First-principles data

Within GGA-PBEsol, the (100) surface plane of ordered Zr0.5Ti0.5PtSi (space group Pmn21) (7.7 Å thin film) is found to have a theoretical band gap Eg of 0.00 eV.

Within PBE0@PBE, the (110) surface plane of zinc blende gallium arsenide (4.1 Å thin film) is found to have an ionization energy of 5.99 eV. Experimentally, it has an ionisation energy of 5.47 eV (single crystal, (110) face, cleaved surface, photoelectric yield spectra).

Within PET-OMat-S (machine-learned potential), the (11-20) surface plane of P2-sodium cobalt oxide (space group P63/mmc) (5.9 Å thin film) is found to have a surface energy γ of 1.02 J/m2.

The (10-10) surface plane of α-gallium nitride (8.3 Å thin film) was studied in DFT-LDA (remark: doubtful: it includes the strain energy of another functional's geometry), where its surface energy γ equals 1.97 J/m2.

Within GGA-PBE, the (100) surface plane of IrCu5 (space group C2/m) (12.5 Å thin film) is found to have a mean density of states in a window of roughly ±0.2 eV centred on EF of 0.543 states/eV per atom.

Nb2CoCuSn2 (space group P3m1) was studied in GGA-PBE (remark: doubtful: it includes the strain energy of another functional's geometry), where its formation energy per atom equals 0.07 eV per atom.

Within MACE-MPA-0 (machine-learned potential), the (11-20) surface plane of Nb3W2Mo (space group P3m1) (9.1 Å thin film) is found to have a surface energy γ of 2.59 J/m2.

Sb replacing Ge (SbGe) (next to 1 Ge and 3 Si) in ordered Sn0.125Ge0.25Si0.625 (space group P3m1) (1-in-8 replacement) was studied in DFT-LDA (remark: doubtful: it includes the strain energy of another functional's geometry), where its substitution energy equals 0.78 eV.

Within GGA-PBE, the (11-20) surface plane of alpha-lithium aluminate (5.7 Å thin film) is found to have a theoretical lowest direct bandgap of 3.513 eV.

Within GGA-PBE, W2MoO9 (space group P-3m1) (remark: doubtful: it includes the strain energy of another functional's geometry) is found to have a formation energy per atom of -2.11 eV per atom.

A neutral S vacancy (next to 3 Cd and 1 Zn) in MgCd2ZnS4 (space group P3m1) (32-atom cell, from the pure elements) was studied in GGA-PBEsol, where its formation energy equals 2.65 eV.

Within PBEsol+D3(BJ), F replacing O (FO) in α-quartz silica (1-in-18 replacement) (remark: doubtful: it includes the strain energy of another functional's geometry) is found to have a substitution energy of 2.81 eV.